- 4H-SiC, doped with 10^19.95 cm⁻³ Al, grown at 2000 °C with anion share 1: our DFT code (r2SCAN) log10 of the free hole concentration p in cm⁻³ 19.32, acceptor energy level 0.160 eV, log₁₀ solid solubility (cm⁻³) 20.47, μ − μ_sat -0.521 eV
- Ga-doped Ge (10^20.7 cm⁻³) grown at 720 °C: our DFT code (r2SCAN) log10 of the free hole concentration p in cm⁻³ 20.70
- GaSe, doped with 10^18 cm⁻³ Zn, grown at 850 °C with anion share 1 and 10^−2 bar of hydrogen, annealed at 500 °C: VASP (PBEsol with hybrid band edges) log10 of the free hole concentration p in cm⁻³ 15.72, log₁₀ of the charge carried by compensating defects in e per cm³ 17.33, μ − μ_sat 0.0408 eV